At the r2SCAN-D4/SMD//B3LYP-D4 with no outer waters and a literature proton hydration energy level, the conversion of aqueous [Cr(C2H7O7P2)(H2O)5]²⁺ to [Cr(C2H6O7P2)(H2O)4]⁺ and H⁺ accompanied by loss of one H2O (ligand, in any protonation state: 1-hydroxyethane-1,1-diphosphonate) (remark: the same calculation in ωB97M-V/SMD missed its lab check; the method's mean absolute error on like measurements is 4.0 log units) shows a pK_a at 25 °C of -7.8.

According to LAK on r2SCAN geometries, the metal atom (of those within 4 Å) whose 1s level changes most at an O vacancy (charge +2) in amorphous oxide of In and Ga in the atomic ratio 2:1 (remark: such values missed their lab check, which had only other elements; a learned potential made the glass; some sites include a lasting rearrangement of the glass) has a site-averaged magnitude of C_Q for ¹¹⁵In (21 sites with In in that position) of 265 MHz, a lower end of the range of ¹¹⁵In C_Q magnitudes at 21 indium sites of 71 MHz, a maximum magnitude of the ¹¹⁵In quadrupolar coupling constant C_Q over 21 In sites of 465 MHz, a variability (1 SD) in the magnitude of the ¹¹⁵In QCC (C_Q) across 21 In-occupied sites of 86 MHz, an absolute value of C_Q(¹¹⁵In), averaged over the 4 sites with 4-fold oxygen coordination of 332 MHz and an absolute value of C_Q(¹¹⁵In), averaged over the 12 sites with 5-fold oxygen coordination of 274 MHz.

At the HSE06//r2SCAN+rVV10 level, initially bare Ge(100), with buckled dimers (p(2×2)), after adsorbing 9.4 I per nm² (1.28 nm² cell) (remark: a rebuilt layer, which a real surface needn't reach; r2SCAN+rVV10 missed its lab check on level shifts) shows a ΔE_vac vs. the unmodified surface (referenced to the potential deep in the slab) of 1.15 eV.

At the r2SCAN+rVV10 level, the reaction O-H* + In(NMe2)3 → O-In(NMe2)2* + HNMe2 (first ligand exchange) on hydroxylated α-Al2O3(0001), with 15.3 bridging OH per nm² (1.37 nm² cell) (remark: not checked against measurements) shows an adsorption energy E_ads of the reactant (negative = exothermic) of -2.43 eV, an overall reaction energy ΔE (isolated reactants → isolated products) of -1.68 eV, a reaction energy ΔE at the best site sampled, with reactants and products at infinite separation of -1.78 eV, a reaction energy from isolated reactants to adsorbed products (before desorption) of -2.69 eV and an energy of desorption of the volatile reaction product of 1.01 eV.

At the PBE0-D3(BJ)//ωB97X-D3(BJ) level, the reactant complex of the gas-phase protolysis Cu(hfac)(vtms) + CH3OH → Cu(CH3O)(vtms) + Hhfac (singlet; Hhfac: hexafluoroacetylacetone (enol), hfac: hexafluoroacetylacetonate, vtms: vinyltrimethylsilane, SiC5H12) (remark: not checked against measurements) shows an enthalpy at 298 K with respect to the infinitely separated reactants of -27.9 kJ mol⁻¹.

At the LAK on r2SCAN geometries level, GaN (space group P6_3mc) doped with 6.1×10²⁰ cm⁻³ of Zr replacing 1.39% of the Ga atoms (periodic dopants in charge state q = 0, undoped lattice parameters from r2SCAN, w/o SOC) (remark: not checked against measurements) shows a first moment of the second-lowest Zr d-derived conduction-band level, measured from the VBM of 4.86 eV, a second-lowest Zr d resonant band minimum in the conduction band relative to the VBM of 4.64 eV, an upper band edge of the 2nd-lowest Zr d level in the CB above the VB edge of 5.09 eV, an electron filling of the second-lowest Zr d-derived level in the conduction band of 0.0 % and a Zr weight of the second-lowest Zr d level in the CB of 35 %.

At the transition-state theory on RPBE with PBEsol's prefactor level, an isolated Pt adatom on strained Rh(111) (in-plane εxx = εyy = −3%) (remark: not checked against measurements) shows a jump rate per path along the easiest diffusion direction at 25 °C of 2e+09 s⁻¹, a jump rate per path along the easiest diffusion direction at 100 °C of 7.5e+09 s⁻¹ and a jump rate per path along the easiest diffusion direction at 250 °C of 3.5e+10 s⁻¹.

At the DD-r2SCAN level, Cu_{Si} in zinc-blende SiGe (alloy with ordered site occupancy, spin-only moment 0 μ_B at charge state -1, 1 μ_B at charge state -2) (remark: the spin is unsure) shows a transition level ε(1−/2−) measured from the VBM of 0.68 eV and a transition level ε(1−/2−) measured down from the CBM of 0.42 eV.

According to r2SCAN-D4//ωB97X-D3(BJ), the gas-phase dissociative electron attachment e⁻ + Cu(nacnac)(OH2) → Cu(OH2)⁻ (as loosely held pieces) + nacnac (nacnac: N,N'-dimethyl-2,4-pentanediiminato) (remark: not checked against measurements) has a thermochemical onset at 0 K of 2.34 eV.

According to one-shot HSE06 on r2SCAN+rVV10 orbitals and geometries, anatase TiO2 (101) (bulk I41/amd, free-standing slab, 6 cation layers) (p(2×1), clean surfaces, 1 Ba on Ti sites plus 1 O vacancy per 39 Å², dopants one cation layer below the surface) (remark: the same calculation in r2SCAN+rVV10 missed its lab check) has a segregation energy of Ba from the film's middle, negative if favorable of -0.803 eV per Ba.

At the r²SCAN level, fcc Al Σ11 (113)[1-10] symmetric tilt grain boundary containing Zn solute (area per solute atom of 0.93 nm²) (remark: not checked against measurements) shows an E_seg^FS (substitutional site in bulk Al → most stable site on either fracture surface, negative = bound) of -0.17 eV.

At the harmonic transition-state theory on optB88-vdW//rev-vdW-DF2 level, the reaction Co(iPr-dad)2* → Co(iPr-dad)* + iPr-dad* on Si-terminated CoSi2(111) precovered with 5.4 Cl per nm² (1.49 nm² cell, iPr-dad: 1,4-diisopropyl-1,4-diazabutadiene) (remark: the same calculation in rev-vdW-DF2 missed its lab check on clean surfaces' barriers; DFT didn't follow the whole path; may be too fast, as any rise to the separated fragments isn't counted) shows a base-10 logarithm of the forward reaction rate constant in s⁻¹ at 200 °C of -7.6, a base-10 logarithm of the forward reaction rate constant in s⁻¹ at 300 °C of -3.8, a base-10 logarithm of the forward reaction rate constant in s⁻¹ at 400 °C of -1.2 and a base-10 logarithm of the reaction probability per incident gas molecule at 300 °C, if not blocked by the layer of -3.0.